Calculated properties

| Crystal | Space group | Functional | Bulk modulus [GPa] |
|---|---|---|---|
| Ca-Pd-Pt-In compound Ca2PdPtIn12 | I4/mmm, No. 139 | PET-OMat-S (machine-learned potential) | 44 |